compound  space group  case  method  directional harmonic mean hole mass ⟨1/m_h*⟩⁻¹ [mₑ]  E_strain [meV atom⁻¹]  stress along the uniaxial loading direction (positive for tension) [GPa]
monoclinic K4CuAgSbBi  Cm  uniaxial strain ∥ [001]: +1.5%, transverse dimensions constant  r2SCAN meta-GGA  1.338  0.536  0.415